formula; space group; method; result
Ag2CrO4; Fddd; the Bethe-Salpeter equation (on r2SCAN's bands); "lowest singlet exciton binding energy from the Bethe–Salpeter equation 0.194 eV; energy separation from S_1 to the first bright excitonic state 0.000 meV; energy of the first non-dark singlet exciton relative to the lowest singlet 0.000 meV; total oscillator strength of the lowest bright exciton 0.30 per nm³; lowest bright exciton oscillator strength for optimally polarised light 0.9 per nm³; E(S_1) − E(T_1) 16.5 meV"
Cs3H(SH)2; Amm2; the Bethe-Salpeter equation (on r2SCAN's bands); "lowest singlet exciton binding energy from the Bethe–Salpeter equation 1.020 eV; energy separation from S_1 to the first bright excitonic state 0.000 meV; energy of the first non-dark singlet exciton relative to the lowest singlet 0.000 meV; total oscillator strength of the lowest bright exciton 1.18 per nm³; lowest bright exciton oscillator strength for optimally polarised light 3.5 per nm³; E(S_1) − E(T_1) 419.2 meV"
cesium thallium fluoride CsTlF₂; P4mm; the Bethe-Salpeter equation (on r2SCAN's bands); "lowest singlet exciton binding energy from the Bethe–Salpeter equation 0.807 eV; E(S_1) − E(T_1) 366.8 meV"
CsF₃Ge; R3m; the Bethe-Salpeter equation (on r2SCAN's bands); "lowest singlet exciton binding energy from the Bethe–Salpeter equation 0.984 eV; energy separation from S_1 to the first bright excitonic state 0.000 meV; energy of the first non-dark singlet exciton relative to the lowest singlet 0.000 meV; total oscillator strength of the lowest bright exciton 4.84 per nm³; lowest bright exciton oscillator strength for optimally polarised light 7.3 per nm³; E(S_1) − E(T_1) 1201.2 meV"